DFT results

LiScS2 (R-3m)
functional: vdW-DF-cx
remark: doubtful: it includes the strain energy of another functional's geometry
formation energy: -2.11 eV per atom

MgCo4O5 (R3m)
functional: MACE-MPA-0 (machine-learned potential)
remark: without LO-TO splitting
highest zone-center phonon: 501 cm⁻¹

MnFe2Ni9 (P-3m1)
functional: PET-OMat-S (machine-learned potential)
volume: 11.1 Å³ per atom

ordered Ta0.5Nb0.5N (Imm2)
functional: DFT-PBEsol
hole mass (harmonic mean over directions): 0.158 m_e
shear modulus (Hill average): 259.8 GPa
Young's modulus (Hill average): 625.1 GPa
Poisson's ratio (Hill average): 0.203
longitudinal speed of sound in a polycrystal: 7.699 km/s

ordered GaTe0.5Se0.5, 2D slab, biaxially strained in plane by +2%
functional: DFT-PBEsol
energy relative to the unstrained cell: 5.994 meV/atom
mean in-plane stress, positive in tension: 1.493 N/m

ordered Cd0.25Zn0.75S (P3m1), biaxial ε∥ = +3%, (0001) plane
functional: DFT-PBEsol
volume: 21.3 Å³ per atom

In2SeS (P-6m2)
functional: r2SCAN+rVV10
theoretical smallest direct gap: 0.972 eV

ordered Mg2Cd0.5Zn0.5As2 (Pm)
functional: DFT-PBE
remark: doubtful
electron effective mass: 0.20 electron masses

A15 V3Si (Pm-3n), +2% biaxial strain in the (001) plane
functional: DFT-PBEsol
density: 5.852 g/cm³
mean distance to the nearest neighbour: 2.369 Å
shortest distance from Si to its first shell of neighbours: 2.586 Å
longest distance from Si to its first shell of neighbours: 2.637 Å
strain normal to the (001) plane: -1.931 %
experiment: unstrained V3Si (Pm-3n): density = 5.7 g/cm³ (298 K)

ordered Sr0.875Ca0.125TiO3 (Pm-3m), +1% (111) biaxial strain, out-of-plane dimension fixed
functional: PET-OMat-S (machine-learned potential)
energy relative to the unstrained cell: 2.831 meV/atom
mean in-plane stress, positive in tension: 3.594 GPa

ordered Hf0.5Ti0.5NiSi2 (Pm), +1% axial strain in the [100] direction
functional: DFT-PBE
volume: 14.4 Å³ per atom

AgNbO3 (C2/m)
functional: PET-OMat-S+D3(BJ) (machine-learned potential)
remark: without LO-TO splitting
highest zone-center phonon: 718 cm⁻¹